First-principles data

| Formula | Symmetry | Method | Result | measured |
|---|---|---|---|---|
| In$_{2}$V$_{2}$O$_{7}$ | C2/m, monoclinic | r²SCAN | mass density 5.03 g/cm^3; signed distance to the hull of all other phases (positive above) 17 meV per atom; cohesive energy E$_{c}$ 5.34 eV per atom | - |
| HfZrFe4 | F-43m | r²SCAN | mass density 9.29 g/cm^3; signed distance to the hull of all other phases (positive above) 3 meV per atom; cohesive energy E$_{c}$ 5.34 eV per atom; DOS at E$_{F}$ 0.55 per eV per atom | - |
| CaTiSiO$_{5}$ | C2/c, monoclinic | r²SCAN+rVV10 | mass density 3.57 g/cm^3; signed distance to the hull of all other phases (positive above) -35 meV per atom; cohesive energy E$_{c}$ 6.65 eV per atom | density = 3.53 g/cm³ (titanite, calculated from X-ray cell) |
| A15 V$_{3}$Au | Pm-3n, cubic | r²SCAN | mass density 9.96 g/cm^3; signed distance to the hull of all other phases (positive above) -26 meV per atom; cohesive energy E$_{c}$ 4.45 eV per atom; DOS at E$_{F}$ 1.23 per eV per atom | - |
| ZnSe | P63mc | r²SCAN | mass density 5.27 g/cm^3; signed distance to the hull of all other phases (positive above) -526 meV per atom; cohesive energy E$_{c}$ 2.85 eV per atom | ZnSe (F-43m): density = 5.266 g/cm³, cohesive energy = 2.58 eV per atom (bulk 3D crystal) |
| Nd$_{3}$GaTe$_{2}$ | C2/m, monoclinic | HSE | mass density 6.76 g/cm^3; signed distance to the hull of all other phases (positive above) 20 meV per atom | - |
| Ba2OTe | P4/nmm | r²SCAN+rVV10 | mass density 4.83 g/cm^3; signed distance to the hull of all other phases (positive above) 257 meV per atom; cohesive energy E$_{c}$ 4.71 eV per atom | - |
| Ca$_{4}$Cu$_{3}$Ga | Pmm2, orthorhombic | GGA-PBEsol | mass density 3.71 g/cm^3; signed distance to the hull of all other phases (positive above) 28 meV per atom; DOS at E$_{F}$ 0.66 per eV per atom | - |
| SrMgIn3 | I-4m2 | r²SCAN | mass density 5.42 g/cm^3; signed distance to the hull of all other phases (positive above) -17 meV per atom; cohesive energy E$_{c}$ 2.58 eV per atom; DOS at E$_{F}$ 0.23 per eV per atom | - |
| MnCo$_{5}$Ga$_{2}$ | P4/mmm, tetragonal | r²SCAN | mass density 8.79 g/cm^3; signed distance to the hull of all other phases (positive above) -24 meV per atom; cohesive energy E$_{c}$ 4.26 eV per atom; DOS at E$_{F}$ 0.39 per eV per atom | - |
| La3AsO | Pm-3m | r²SCAN+rVV10 | mass density 7.11 g/cm^3; signed distance to the hull of all other phases (positive above) 251 meV per atom; cohesive energy E$_{c}$ 5.45 eV per atom; DOS at E$_{F}$ 0.95 per eV per atom | - |
| BaHgS$_{2}$ | Pmc2$_{1}$, orthorhombic | r²SCAN | mass density 5.87 g/cm^3; signed distance to the hull of all other phases (positive above) -31 meV per atom; cohesive energy E$_{c}$ 3.49 eV per atom | density = 5.92 g/cm³ (measured density) |
| gamma-CuBr | F-43m, cubic | r²SCAN+rVV10 | mass density 5.38 g/cm^3; signed distance to the hull of all other phases (positive above) 52 meV per atom; cohesive energy E$_{c}$ 3.11 eV per atom | density = 5.05 g/cm³, cohesive energy = 133 kcal/mol, or 2.88 eV per atom |
| Ca$_{2}$Pd$_{6}$As$_{2}$P$_{3}$ | I4/mmm, tetragonal | r²SCAN | mass density 7.17 g/cm^3; signed distance to the hull of all other phases (positive above) 50 meV per atom; cohesive energy E$_{c}$ 4.18 eV per atom; DOS at E$_{F}$ 0.40 per eV per atom | - |
| Mn$_{2}$Cr$_{3}$O$_{12}$ | P2$_{1}$/c, monoclinic | r²SCAN | mass density 3.26 g/cm^3; signed distance to the hull of all other phases (positive above) 44 meV per atom; cohesive energy E$_{c}$ 4.85 eV per atom | - |
| BaCdSbF | P4/nmm, tetragonal | r²SCAN | mass density 6.21 g/cm^3; signed distance to the hull of all other phases (positive above) -24 meV per atom; cohesive energy E$_{c}$ 3.66 eV per atom | - |